First-principles data

Calculations on a Zn atom (with a share of the trapped electrons; neighbours O at 2.03 and 2.05 Å; nearest metal Zn at 2.64 Å; 2.63 Å from the defect) at interstitial H (charge -1; as a hydroxyl; nearest metals Zn at 2.4 Å, Zn at 2.6 Å, Zn at 2.6 Å, Zn at 2.6 Å and Zn at 2.7 Å) in Ga-Zn-O in the amorphous phase (Ga:Zn at. ratio 1:2) with LAK on r2SCAN geometries (remark: such values missed their lab check; a learned potential made the glass; metals trap two of the electrons, and in HSE06 such forms are almost never as stable as charge +1; includes a lasting rearrangement of the glass) yield a QCC C_Q for Zn-67 of 35.6 MHz and an asymmetry parameter η of the electric field gradient tensor of 0.45. Calculations on a Zn atom (bonded to 4 O at 1.95 to 2.14 Å) in In-Zn-O in the amorphous phase (In:Zn at. ratio 1:2) (sample 7, generated by quenching, no defect introduced) with LAK on r2SCAN geometries (remark: such values missed their lab check; a learned potential made the glass) yield a QCC C_Q for Zn-67 of 24.4 MHz. Calculations on a Zn atom (bonded to 4 O; 3.87 Å from the defect) at an O vacancy (charge +2; the missing O was bonded to 1 Ga and 3 Zn; nearest metals Ga at 2.0 Å, Zn at 2.1 Å, Zn at 2.6 Å, Zn at 2.7 Å and Ga at 3.2 Å) in Ga-Zn-O in the amorphous phase (Ga:Zn at. ratio 1:5) with LAK on r2SCAN geometries (remark: such values missed their lab check; a learned potential made the glass) yield a QCC C_Q for Zn-67 of 27.2 MHz. With r²SCAN, we obtain for a Zn atom (neighbours O at 1.90, 1.99 and 2.10 Å; H at 1.61 Å; nearest metal Zn at 2.63 Å; 1.61 Å from the defect) at an O vacancy holding one H (charge +1; as H on metal; the missing O was bonded to 1 In and 3 Zn; nearest metals Zn at 2.1 Å, Zn at 2.2 Å, Zn at 2.4 Å, In at 2.4 Å and Zn at 3.1 Å) in In-Zn-O in the amorphous phase (In:Zn at. ratio 1:5) (remark: such values missed their lab check; a learned potential made the glass; the sign means little, as η is near 1) a QCC C_Q for Zn-67 of -22.9 MHz and an asymmetry parameter η of the electric field gradient tensor of 0.96. Calculations on a Zn atom (bonded to 4 O; 3.10 Å from the defect) at interstitial H (charge -1; as H on metal; nearest metals Zn at 1.5 Å, Zn at 1.8 Å, Zn at 2.1 Å, Zn at 2.7 Å and Zn at 3.1 Å) in In-Zn-O in the amorphous phase (In:Zn at. ratio 1:3) with r²SCAN (remark: such values missed their lab check; a learned potential made the glass; usually not the lowest form at this charge) yield a QCC C_Q for Zn-67 of 14.0 MHz and an asymmetry parameter η of the electric field gradient tensor of 0.29. Calculations on a Zn atom (bonded to 4 O; 3.95 Å from the defect) at interstitial H (charge -1; as H on metal; nearest metals Zn at 1.6 Å, Zn at 1.8 Å, Ga at 3.1 Å, Ga at 3.1 Å and Zn at 3.3 Å) in Ga-Zn-O in the amorphous phase (Ga:Zn at. ratio 1:1) with HSE06 on r2SCAN geometries (remark: such values missed their lab check; a learned potential made the glass; usually not the lowest form at this charge) yield a QCC C_Q for Zn-67 of 26.2 MHz.